Computed values

NbMoCo2 [Cmmm, #65] was studied in LAK, where its density of electronic states g(E) within roughly 0.2 eV on either side of the Fermi level equals 0.919 states/eV per atom and its mean carrier speed at the Fermi energy equals 4.201 10⁵ m/s.